SrZn2O3 (Immm) by PBE0 → calculated direct gap E_g^dir 4.33 eV, theoretical density 5.97 g/cc, formation energy with respect to competing phases 45 meV/atom